Calculated properties

According to optB88-vdW, trigonal Al2Ir3Mn in P-3m1, #164 (remark: doubtful: it includes the strain energy of another functional's geometry) has an energy of formation of -0.73 eV per atom.
According to DFT (PBEsol), a Br_{S} center in roquesite (copper indium sulfide) (1 in 16) has a computed gap between filled and empty levels of 0.000 eV.
According to DFT (r2SCAN), tetragonal Ga3Co4Ta(100) in I4/mmm, #139 (10.2 Å film) has a density of states within about 0.2 eV of the Fermi level of 0.457 states/eV per atom, a spin polarisation near the Fermi level of -11.96 % and a largest spin moment on one atom of 1.311 μB.
According to hybrid DFT (HSE06), Hf substituting for Mo (next to 2 Mo and 6 V) in V3Mo4 in R-3 (1 in 16) has a density of states within about 0.4 eV of the Fermi level of 0.627 states/eV per atom.
At the DFT (PBEsol) level, monoclinic ordered Cd0.8Zn0.2Te(010) in Cm, #8 (6.8 Å film) shows a surface energy of 0.29 J/m².
According to DFT (r2SCAN), Ag substituting for Cu in Mg5CuO6 in C2/m (1 in 4) has a largest spin moment on one atom of 0.673 μB.
According to vdW-DF-cx, tetragonal Pd3Ir(100) in I4/mmm, #139 (3.9 Å film) has a density of states within about 0.2 eV of the Fermi level of 2.126 states/eV per atom.
At the PET-OMat-S (machine-learned potential) level, tetragonal Cd2Mg2S3Se in P4/mmm, #123 shows a shear modulus (Hill average) of 38.17 GPa, a Young's modulus (Hill average) of 96.39 GPa, an elastic constant C11 of 119.5 GPa, an elastic constant C12 of 40.64 GPa, an elastic constant C13 of 41.73 GPa and an elastic constant C33 of 121.7 GPa.